Within rev-vdW-DF2, Ti(CH$_3$CH(CH$_2$)CH$_3$)Cl$_3$ adsorbed on Al$_3$Ti(110) terminated by a layer of Al atoms is found to have a shortest bond from adsorbate Ti to surface Ti of 2.74 Å, a shortest bond from adsorbate Ti to surface Al of 2.77 Å, a shortest bond from adsorbate C to surface Al of 2.15 Å, a shortest bond from adsorbate Cl to surface Al of 2.33 Å, a Ti-C bond length within the adsorbate of 2.42 Å and a Ti-H bond length within the adsorbate of 2.14 Å.
Ti(N(CH3)2)4 adsorbed on Si-terminated C54-TiSi2(111) precovered with 17.6 Ti per nm² (lateral cell area: 1.82 nm²) was studied in rev-vdW-DF2 (remark: the program warned about an electronic state), where its shortest bond from adsorbate Ti to surface Ti equals 2.91 Å, its shortest bond from adsorbate C to surface Ti equals 2.48 Å, its shortest bond from adsorbate H to surface Ti equals 2.10 Å, its shortest bond from adsorbate N to surface Ti equals 2.10 Å, its C-H bond length within the adsorbate equals 1.15 Å and its longest Ti-N bond length within the adsorbate equals 2.13 Å.
TiHI$_3$ adsorbed on the Al-terminated (110) surface of γ-TiAl was studied in rev-vdW-DF2, where its shortest bond from adsorbate Ti to surface Ti equals 2.75 Å, its shortest bond from adsorbate Ti to surface Al equals 2.79 Å, its shortest bond from adsorbate H to surface Al equals 1.73 Å, its shortest bond from adsorbate I to surface Al equals 2.72 Å, its Ti-H bond length within the adsorbate equals 1.83 Å and its longest Ti-I bond length within the adsorbate equals 2.90 Å.
Within rev-vdW-DF2, TiF2 adsorbed on Si/Ti-terminated Ti5Si3(0001) (remark: the program warned about an electronic state) is found to have a shortest bond from adsorbate Ti to surface Ti of 2.57 Å, a shortest bond from adsorbate Ti to surface Si of 2.57 Å, a shortest bond from adsorbate F to surface Ti of 2.04 Å and a Ti-F bond length within the adsorbate of 1.97 Å.
Within rev-vdW-DF2, Ti(N(CH3)2) adsorbed on Si-terminated TiSi(210) (axes b < c < a) is found to have a shortest bond from adsorbate Ti to surface Ti of 2.48 Å, a shortest bond from adsorbate Ti to surface Si of 2.73 Å, a shortest bond from adsorbate N to surface Ti of 2.17 Å, a Ti-N bond length within the adsorbate of 2.06 Å and a C-N bond length within the adsorbate of 1.47 Å.